DFT (r2SCAN) predicts that a (0 0 1)-oriented surface of CrB-type nickel monoboride (film thickness 5.9 Å) has a surface formation energy of 2.69 J/m².